* TlGaAlP3 (P3m1): DFT (r2SCAN) hole conductivity effective mass (directional harmonic mean) 0.203 m₀
* AcAgOTe (P4/nmm): TM hole conductivity effective mass (directional harmonic mean) 0.354 m₀
* Mg3Hf3Ir3In2Ga (Imm2): DFT (r2SCAN) (remark: doubtful) hole conductivity effective mass (directional harmonic mean) 0.563 m₀
* TlInCl2F4 (C2/m): TASK (remark: doubtful) hole conductivity effective mass (directional harmonic mean) 1.401 m₀